Task: estimate the PET-OMAD-S (machine-learned potential) result for Rb on the K site in Br6IK in #12 (1 in every 4 substituted).
Answer: ΔE_sub -0.09 eV

Task: estimate the SevenNet-0 (machine-learned potential) result for Ta substituting for V (site 2 of 4) in ZrNb3V8 in P3m1 (1 in 24).
Answer: ΔE_sub 0.30 eV

Task: estimate the PBEsol result for O on the N site in antiperovskite NNi3Zn (1 in every 8 substituted).
Answer: ΔE_sub -0.44 eV

Q: What does PBEsol give for Na on the Cu site in delafossite CuInO2 (1 in every 13 substituted)?
A: The ΔE_sub is -1.50 eV.

Q: What does MACE-MPA-0 (machine-learned potential) give for Si on the Bi site in cubic BiK3 (1 in every 8 substituted)?
A: The ΔE_sub is 2.54 eV.

Task: estimate the mBEEF result for Se on the W site in As2W in #12 (1 in every 12 substituted) (remark: doubtful: it includes the strain energy of another functional's geometry).
Answer: ΔE_sub 2.81 eV

Q: What does r²SCAN give for Si on the As site in As2La6P3Se in #2 (1 in every 6 substituted)?
A: The ΔE_sub is 2.48 eV.

Task: estimate the r²SCAN+SOC result for Bi on the Ge site (site 2 of 2) in Ga2Ge3N8Zn3 in #35 (1 in every 6 substituted).
Answer: ΔE_sub 4.45 eV

Q: What does r²SCAN give for Cu on the Ir site in Ir2Y5 in #2 (1 in every 8 substituted)?
A: The ΔE_sub is 2.08 eV.

Task: estimate the r²SCAN+rVV10 result for Cr on the P site in CuN2P in #122 (1 in every 8 substituted).
Answer: ΔE_sub 0.03 eV

Q: What does PBEsol give for Ca on the Mg site in Ba2BiMgO6 in #225 (1 in every 4 substituted)?
A: The ΔE_sub is -0.23 eV.

Q: What does HSE06 give for C on the P site in Al3Ga3N4P2 in #115 (1 in every 8 substituted) (remark: doubtful: it includes the strain energy of another functional's geometry)?
A: The ΔE_sub is 1.00 eV.

Task: estimate the PBEsol result for Zr substituting for Mo (6-fold site) in Mo5Si3 in C2/c (1 in 20).
Answer: ΔE_sub 0.09 eV

Q: What does r²SCAN+rVV10 give for Ru on the Ir site (site 1 of 2) in B4Ir3Rh3Sc2 in #10 (1 in every 6 substituted)?
A: The ΔE_sub is 0.01 eV.

Task: estimate the PBEsol result for Pt substituting for Ga in Ga2Se2Te in I41md (1 in 16).
Answer: ΔE_sub 2.21 eV

Task: estimate the r²SCAN result for P on the As site in AsSr2 in #139 (1 in every 10 substituted).
Answer: ΔE_sub 0.31 eV